Q: What does DFT-r2SCAN give for TiWN2(11-20) surface (P3m1, No. 156) (4.6 Å film)?
A: The calculated energy gap is 0.00 eV.

Q: What does DFT-PBEsol give for NaO(110) surface (Cmce, No. 64) (4.3 Å film)?
A: The calculated energy gap is 1.82 eV.